First-principles data

At the PBE+D4 level, cubic aluminium nitride (F-43m) shows a mean clamped-ion dielectric constant of 4.574, a n_avg (long-wavelength limit, mean over directions) of 2.139 and an extraordinary minus ordinary refractive index of 0.000. In experiments on it, the electronic permittivity is 4.2 (zinc blende). In experiments on AlN (phase not stated), the refractive index is 2.2 (visible light).

At the PBEsol level, BaSe3 (P-421m) (-3% uniaxial strain along [100]) (remark: doubtful) shows a mean clamped-ion dielectric constant of 9.587 and a n_avg (long-wavelength limit, mean over directions) of 3.096.

At the PBE level, CdZnSSe (Pmm2) (remark: doubtful) shows a mean clamped-ion dielectric constant of 6.935 and a n_avg (long-wavelength limit, mean over directions) of 2.633.

At the PBEsol level, Al4PAs3 (Amm2) (remark: doubtful) shows a mean clamped-ion dielectric constant of 9.188 and a n_avg (long-wavelength limit, mean over directions) of 3.031.